Simulation summary

compound, case, method, remark, result
ZnTe (F-43m) with Na on 3.12% of the Zn sites (5.6×10²⁰ cm⁻³), "periodic array of neutral dopants, at the undoped r2SCAN+rVV10 lattice, no spin-orbit coupling", TASK on r2SCAN geometries, not checked against measurements, rigid-band Fermi energy measured downward from the valence band edge of the dopant-free host at matched hole density 0.164 eV; rigid-band DOS at E_F of the host at the same p-type carrier concentration 5.1e+21 per eV per cm³
a P vacancy with added H near the interface of Al2O3 on In-terminated InP(001), "2.0 Å into the InP from interface 1, the upper cation-terminated (001) face of InP against Al2O3", HSE, one site in one model, "net spin moment, q = 0 0.00 μB; nearest-neighbor distance of the H atom, to In, charge state 0 1.738 Å; IAO charge of the H atom, charge state 0 -0.16 e"
"fluorinated α-Al₂O₃(0001), θ(F) = 10.2 nm⁻²", "top Al atom (originally bonded to 3 F and 3 O) carrying 2 CO, reconstructed surface, 1.37 nm² cell", r2SCAN+rVV10, "a state may be metastable; the surface has many rebuilt forms, and lower ones may exist", outward movement of the Al atom 0.03 Å
reaction Rh(EtCp)* → Rh(cyclo[C(CHCH3)CHCHCHCH])* + H* on Rh(100), -, RPBE//rev-vdW-DF2, -, "E_TS − E_IS, with the adsorbed reactant as initial state 1.08 eV"